Calculated properties

- K2Tl2MnO6 (C2/m): r2SCAN shifted to the HSE06 gap static refractive index n(0) 2.16, electronic contribution to the dielectric constant 4.67, real refractive index (589 nm) 2.29, long-wavelength birefringence 0.309, birefringence at 589 nm 0.396, threshold energy for direct absorption of 1 per micrometer 2.99 eV
- YbBi2S4 (Pnma): r2SCAN shifted to the HSE06 gap static refractive index n(0) 3.70, electronic contribution to the dielectric constant 13.7, real refractive index (589 nm) 2.82, long-wavelength birefringence 0.359, birefringence at 589 nm 0.117, threshold energy for direct absorption of 1 per micrometer 1.20 eV